{"compound": "zinc-blende GaP", "system": "Sb_Ga, charge -1, spin 1/2, about C3v symmetry, nucleus: P with 4 Ga at 2.34 to 2.36 Å, 5.51 Å from the atom with the most spin, mean of 3 alike", "method": "hybrid DFT (HSE06)", "remark": "the isotropic part lacks core polarization", "³¹P HFC A_xx (principal value of smallest magnitude) [MHz]": 47.7, "intermediate-magnitude principal value of the ³¹P hyperfine tensor [MHz]": 48.6, "largest-magnitude principal value of the ³¹P hyperfine tensor [MHz]": 56.6}